Simulation summary

Q: What does harmonic transition-state theory on rev-vdW-DF2 give for the reaction Ru(EtCp)(dmpd)* → Ru(CH3C(CH)CHC(CH2)CH3)(EtCp)* + H* on Ru(0001) precovered with 0.6 (EtCp) per nm² (1.59 nm² cell, dmpd: 2,4-dimethylpentadienyl) (remark: this method missed its lab check on clean surfaces' barriers; may be too fast, as any rise to the separated fragments isn't counted)?
A: The log10(k_f/s⁻¹) at 200 °C is 10.9, the log10(k_f/s⁻¹) at 300 °C is 11.3 and the log10(k_f/s⁻¹) at 400 °C is 11.5.

Q: What does harmonic transition-state theory on r²SCAN+rVV10//rev-vdW-DF2 give for the reaction MoI2* + H* → MoI* + HI* on the Mo(321) surface (remark: the same calculation in rev-vdW-DF2 missed its lab check on barriers; no saddle, and the path may rise further)?
A: The common logarithm of the rate constant of the forward reaction in s⁻¹ per site, at 200 °C and unit coverages is -16.3, the common logarithm of the rate constant of the forward reaction in s⁻¹ per site, at 300 °C and unit coverages is -11.1 and the common logarithm of the rate constant of the forward reaction in s⁻¹ per site, at 400 °C and unit coverages is -7.4.